Computed values

wurtzite ZnO in No. 186, vanadium at the zinc position, defect charge +1, total spin 1, approximate point group C3v by DD-PBE0 on HSE06 geometries -> total spin-up minus spin-down population of the O atoms 0.13 electrons, total spin-up minus spin-down population of the V atoms 1.84 electrons, total spin-up minus spin-down population of the Zn atoms 0.03 electrons
the reaction BH2OC(CH3)(CHC(CH3)(O))* → BHOC(CH3)(CHC(CH3)(O))* + H* on Mo(321) by r²SCAN+rVV10//rev-vdW-DF2 (remark: the same calculation in rev-vdW-DF2 missed its lab check; a lower, chelated state may have been missed) -> activation barrier relative to the adsorbed reactant 0.21 eV
baddeleyite-type HfO₂, niobium at the hafnium position adjacent to fluorine at the oxygen position (Nb_Hf–F_O), charge 0, spin 1, on the O site with 3 Hf at a mean 2.08 Å, about C1 symmetry, nucleus: Hf with 7 O at 2.05 to 2.26 Å, 3.35 Å from the atom with the most spin by HSE06 hybrid DFT (remark: hardly checked against measurements for such a metal; the isotropic part lacks core polarization) -> isotropic hyperfine coupling constant of ¹⁷⁷Hf 7.24 MHz, dipolar ¹⁷⁷Hf hyperfine coupling constant T (A∥ = a_iso + 2T) -0.19 MHz
an O vacancy in amorphous In-Ga-Sn oxide (In:Ga:Sn = 1:1:1), mean over sites, Fermi level at the conduction band minimum, against ½O2 by HSE06 (relaxed in HSE06) (remark: a learned potential made the glass; not checked against measurements) -> E_form, charge state +2 2.42 eV
4H-SiC(0001) surface with 1 ML OH (one per outermost Si atom), ordered monolayer of the silanetriol C7H10O3Si (O-H* + R-Si(OH)3 → O-Si(OH)2R* + H2O, R = benzyl) by BEEF-vdW on rev-vdW-DF2 geometries (remark: not checked against measurements; on the hexagonally stacked one of this polytype's two terraces; the silanes aren't cross-linked; a small difference, which magnifies errors) -> energy change per molecule added on taking the packing density from 3.49 to 4.07 per nm² (negative if energy is released) 0.7 eV, energy change per molecule added on taking the packing density from 4.07 to 4.88 per nm² (negative if energy is released) 5.8 eV
5-coordinated surface site of ScF₃ (100), ligand transfer F* + CCl4 → Cl* + CFCl3, which hands Cl to a top Sc atom (originally bonded to 5 F), periodic surface cell, 1.62 nm² in area by r²SCAN+rVV10 (remark: not checked against measurements) -> adsorption energy before reaction (negative if bound) -0.70 eV, ΔE (separated reactants → separated products) -0.22 eV, energy of reaction from the isolated reactants to the adsorbed products, without desorption -0.48 eV, E_des of the gaseous product 0.26 eV
Cl elimination from adsorbed SiH₃Cl to adsorbed SiH₃ on Si-terminated CoSi₂(111) already carrying 9.9 Cl/nm², slab area 1.12 × 10⁻¹⁴ cm² per cell by r²SCAN+rVV10//rev-vdW-DF2 (remark: the same calculation in rev-vdW-DF2 missed its lab check on clean surfaces' barriers; the surface itself rearranges; the layer has a lower arrangement that the search missed; the saddle has no imaginary mode on a rigid slab; the layer rearranges into a higher form than its reference, and a lower one may exist; may include a further rebuilding of the surface; DFT didn't follow the whole path) -> activation barrier relative to the adsorbed reactant 3.31 eV
TiSi₂O₆ in non-crystalline form, one Ar atom, at rest in the lowest-energy site of one cell, centered 3.23 Å from the nearest atom of the pristine glass, shortest contact Ar–O 3.25 Å by r²SCAN+rVV10 (remark: a learned potential made the glass) -> rigid-host harmonic ω_max of the guest 70 cm-1, guest harm. vib. freq. (2nd highest, glass fixed) 50 cm-1, rigid-host harmonic frequency ω of guest mode 3 (in descending order of frequency) 50 cm-1
dissociation of adsorbed HCOOH into adsorbed CHOH and O on PF₃-precovered Ru(0001) (2.9 PF₃ per nm²), slab area 1.02 × 10⁻¹⁴ cm² per cell by rev-vdW-DF2 (remark: this method missed its lab check on clean surfaces' barriers) -> activation barrier relative to the adsorbed reactant 0.77 eV, E_TS(covered) − E_TS(clean), both relative to the gas phase 0.07 eV
surface reaction SiF₄* → SiF₃* + F* on CsCl-type RuSi (110), Ru/Si-terminated, carrying 3.1 Cl per nm² beforehand, slab area 0.97 × 10⁻¹⁴ cm² per cell by optB88-vdW//rev-vdW-DF2 (remark: the same calculation in rev-vdW-DF2 missed its lab check on clean surfaces' barriers; DFT didn't follow the whole path; it binds differently on the clean surface) -> E_TS(covered) − E_TS(clean), both relative to the gas phase -0.09 eV
β-Si₃N₄(0001) (6.0 NH₂/nm², 6.0 NH/nm²), C atom (in C9H24HfN3; bonded to 3 H and N; C-N 1.46 Å; one of 2 alike) of the adsorbed product of the step N-H* + Hf(NEtMe)4 → N-Hf(NEtMe)3* + HNEtMe, at a coverage of 0.67/nm² by r²SCAN ΔSCF on r²SCAN+rVV10 geometries (remark: not checked against measurements; the product may have lower forms) -> C 1s core-level shift (CLS) vs. C bonded to 3 H and N in gas-phase TEMAH, averaged over 4 such atoms -1.63 eV, initial-state contribution to the C 1s core-level binding-energy shift relative to C bonded to 3 H and N in gaseous Hf(NEtMe)4, averaged over 4 such atoms -0.88 eV, ΔE_FS(C 1s) vs. ⟨C(3 H, N)⟩ over 4 atoms in Hf(NEtMe)4(g) -0.75 eV
amorphous 3:2:1 indium-gallium-zinc oxide, O atom (bonded to 2 In and 2 Ga; 2.88 Å from the defect) at an O vacancy with one H 2.9 Å away (charge -1; as H on metal; the missing O was bonded to 1 In, 1 Ga and 2 Zn; the metals nearest to the vacant site are Ga at 1.7 Å, In at 1.9 Å, Zn at 2.2 Å, Zn at 2.3 Å and In at 3.6 Å) by r2SCAN meta-GGA (remark: not checked against measurements; a learned potential made the glass; it may ionize in a larger cell; metals trap two of the electrons, and in HSE06 such forms are almost never as stable as charge +1; without the cell's charged background, about 0.2 eV higher per unit of positive charge; with the core hole its sign may differ) -> O 1s BE shift (initial state only) vs. mean O BE of the defect-free film -0.03 eV, O 1s binding energy shift in the initial-state approximation, relative to the same atom without the defect -0.27 eV
EtOH adsorbed on bare IrO2(110), coverage 0.83 per nm², intact by r²SCAN+rVV10 (remark: the thin slab distorts; at best metastable, as a reacted form is lower in r2SCAN+rVV10) -> d_min(O_ads-Ir_surf) 2.08 angstrom, d_min(H_ads-Ir_surf) 1.86 angstrom, r_min(H···O), hydrogen bond O–H···O with adsorbate as H donor 1.65 angstrom, largest change in O–H bond distance upon adsorption 0.062 angstrom, largest change in C–H bond distance upon adsorption 0.058 angstrom, largest change in C–O bond distance upon adsorption 0.023 angstrom
the aqueous cleavage of the Si-Ge bond of Si(GeH3)(OH)2-GeH3 (a cluster model of SiGe) by F⁻, 1 further explicit water, etchant at 1 mol/L, associative path by ωB97M-V/C-PCM//B3LYP-D4 (remark: this method missed its lab check; with so few waters the separated reactants lie too high, so the etchant seems too reactive) -> relative Gibbs energy of the pre-reactive complex (25 °C, separated reactants as zero) -19.0 kJ/mol, Gibbs free energy change at 25 °C from the separated reactants to transition state 1 (Si-F bond-forming step) 6.0 kJ/mol, free energy of intermediate 1 (adduct) at 25 °C with respect to the separated reactants -27.0 kJ/mol, ΔG(isolated reactants → transition state 2) for cleavage of the Si–Ge bond at 25 °C -25.8 kJ/mol, G(INT2) − G(separated reactants) at 25 °C (bond broken, new group on the center) -44.5 kJ/mol, ΔG‡ for H transfer via TS3 measured from the separated reactants at 25 °C -24.0 kJ/mol
amorphous InGaZnO₄ quenched at 3 K/ps, O atom (bonded to 1 In, 2 Ga and 1 Zn; 2.79 Å from the defect) at an O vacancy with one H 4.4 Å away (charge +1; as H on metal; the missing O was bonded to 2 Ga and 1 Zn; the metals nearest to the vacant site are Ga at 1.8 Å, Ga at 2.0 Å, Zn at 2.7 Å, Zn at 2.9 Å and Zn at 3.2 Å) by r2SCAN meta-GGA (remark: not checked against measurements; a learned potential made the glass; without the cell's charged background, about 0.2 eV higher per unit of positive charge; with the core hole its sign may differ) -> O 1s BE shift (initial state only) vs. mean O BE of the defect-free film 0.44 eV, O 1s binding energy shift in the initial-state approximation, relative to the same atom without the defect 0.46 eV
Cl dopant at the O site of amorphous In-Zn-O with cation ratio In:Zn = 1:5, O site originally coordinated by four Zn atoms at 1.96, 1.99, 2.01 and 2.09 Å by r2SCAN meta-GGA (remark: a learned potential made the glass; not checked against measurements; one site in one model; one of its charges may have a lower form; the ion has left its site, so it's more like an interstitial near a neutral vacancy; in a larger cell the conduction band may take its electrons; includes a lasting rearrangement of the glass) -> E_c − ε(+/−) -1.43 eV